DFT results

LaPd6Ga4 (#187)
functional: r²SCAN
imaginary part of the interband dielectric function at 0.5 eV: 60
imaginary part of the interband dielectric function at 0.75 eV: 44
imaginary part of the interband dielectric function at 1 eV: 47
imaginary part of the interband dielectric function at 1.25 eV: 28
imaginary part of the interband dielectric function at 1.5 eV: 24
imaginary part of the interband dielectric function at 2 eV: 17

BaLaPt2 (P4/mmm)
functional: r²SCAN
size of the La NMR quadrupolar coupling CQ: 30.6 MHz
maximum lanthanum nuclear quadrupole resonance (NQR) frequency: 6.55 MHz

CaAu6 (#15)
functional: r²SCAN
resistivity–mean free path product along the worst axis: 19.9 ×10⁻¹⁶ Ω m²

Na3LiPb3O8 (#166)
functional: r²SCAN
avg. Bader charge (Na): 0.88 e
avg. Bader charge (Li): 0.90 e
avg. Bader charge (Pb): 2.03 e
avg. Bader charge (O): -1.21 e

BiV2O6 (#2)
functional: r2SCAN+U
bulk/shear modulus ratio: 2.00
compressional wave velocity: 5.88 km/s
transverse acoustic velocity: 3.22 km/s
Debye sound velocity vD: 3.60 km/s
Debye temperature θD: 462 K
minimum phonon thermal conductivity: 1.3 W m-1 K-1

CaY3 (#187)
functional: r²SCAN
volume-normalized absorption cross section of a small nanosphere in water (400–700 nm): 22 μm²/μm³
volume-normalized absorption cross section of a small nanosphere in water (700–1350 nm): 5.9 μm²/μm³

Li4CoPtO6 (#5)
functional: HSE06
computed Eg (direct): 2.41 eV
bandgap calculated with spin–orbit coupling (SOC): 2.14 eV

La6Ag2Zn (#164)
functional: r²SCAN
La 5d PDOS at EF (states/eV/La atom): 1.01
La 4f PDOS at EF (states/eV/La atom): 0.12
Ag 4d PDOS at EF (states/eV/Ag atom): 0.084
Zn 3d PDOS at EF (states/eV/Zn atom): 0.007

LiHoSn (#186)
functional: r²SCAN
density of states at the Fermi level: 0.17 per eV per atom

Cs3TmBi2S6 (#12)
functional: r2SCAN+rVV10
average QTAIM atomic volume of Cs: 35.4 Å³
average QTAIM atomic volume of Tm: 14.8 Å³
average QTAIM atomic volume of Bi: 22.3 Å³
average QTAIM atomic volume of S: 31.0 Å³

BaCr2(SeO3)4 (#2)
functional: r2SCAN+U
modulus of rigidity (G): 31.8 GPa
modulus of elasticity in tension: 80.5 GPa
Poisson's ratio (μ): 0.26
calculated density: 4.54 g/cm3
incompressibility K: 52.1 GPa
universal anisotropy factor AU: 1.0

Ti5VC4 (#12)
functional: r²SCAN
Ti 3d PDOS at EF (states/eV/Ti atom): 1.03
V 3d PDOS at EF (states/eV/V atom): 0.64
C 2p PDOS at EF (states/eV/C atom): 0.11

Np3Se4 (I-43d)
functional: r²SCAN
avg. Bader charge (Np): 1.66 e
avg. Bader charge (Se): -1.24 e

KBaVF6 (#156)
functional: HSE06
magnitude of the largest V magnetic moment within atomic spheres: 1.54 Bohr magnetons

SrYPt4Si4 (#99)
functional: r²SCAN
color coordinate L*: 77
redness (a*): -2
CIELAB b* (+ yellow, − blue): 18
chroma (C*ab): 18

TaW3Mo4 (#71)
functional: r²SCAN
ħω_p (intraband, unscreened): 6.95 eV
minimum unscreened plasma energy over polarizations: 6.57 eV
lowest volume plasmon energy Ep: 10.82 eV
αs (opaque sample): 36 %
visible light transmission (VLT) through a 10 nm film: 16 %
width of the hyperbolic region: 0.00 eV

Na3Li3ZnF8 (R-3m)
functional: r2SCAN shifted to the HSE06 gap
ordinary refractive index at 589 nm: 1.38
index of refraction along c at a wavelength of 589 nm: 1.37

C5H5BBrF4N (C2/c)
functional: r2SCAN+rVV10 shifted to the HSE06 gap
refractive index at 589 nm for light polarized at 53° to a: 1.44
refractive index at 589 nm at 33° to the c axis: 1.70
refractive index at 589 nm for light polarized along b: 1.83

HfTi4Al (#65)
functional: r²SCAN
intensity reflection coefficient at 450 nm: 53 %
intensity reflection coefficient at 550 nm: 56 %
intensity reflection coefficient at 633 nm: 58 %
intensity reflection coefficient at 650 nm: 58 %

Sr3Ag2Au4 (#12)
functional: r²SCAN
color coordinate L*: 79
redness (a*): -6
CIELAB b* (+ yellow, − blue): 3
chroma (C*ab): 7

Zr3TiAl8 (#160)
functional: r²SCAN
imaginary part of the interband dielectric function at 0.5 eV: 62
imaginary part of the interband dielectric function at 0.75 eV: 45
imaginary part of the interband dielectric function at 1 eV: 34
imaginary part of the interband dielectric function at 1.25 eV: 32
imaginary part of the interband dielectric function at 1.5 eV: 32
imaginary part of the interband dielectric function at 2 eV: 26

ZrVSn (#139)
functional: r²SCAN
4d orbital population per Zr atom (occupied states): 3.1
EF-referenced center of mass of the occupied Zr 4d partial DOS: -1.74 eV
3d orbital population per V atom (occupied states): 3.9
EF-referenced center of mass of the occupied V 3d partial DOS: -1.42 eV
5s orbital population per Sn atom (occupied states): 1.3
EF-referenced center of mass of the occupied Sn 5s partial DOS: -8.08 eV

C14H15NO6 (#2)
functional: r2SCAN+rVV10
convex hull distance ΔE_hull: 307 meV/atom
atomization energy per atom: 4.85 eV per atom
calculated density: 1.46 g/cm3

SrSe2O5 (P-1)
functional: r2SCAN+SOC
r2SCAN band gap with spin-orbit coupling: 3.76 eV